DFT results

At the vdW-DF2 level, the (110) surface of Ba3LaS4 in P2/c (11.1 Å film) shows a calculated band gap Eg of 0.00 eV. At the DFT-PBEsol level, Ga3CuGd in I4mm, no. 107 shows a calculated band gap Eg of 0.00 eV. According to hybrid DFT (HSE06), GaCrSe3 in Cmc21, no. 36 has a calculated band gap Eg of 1.13 eV. At the r2SCAN+D3(BJ)-ATM level, Zn2NI(100) in Pnma, no. 62 (9.5 Å thick film) shows a calculated band gap Eg of 1.73 eV.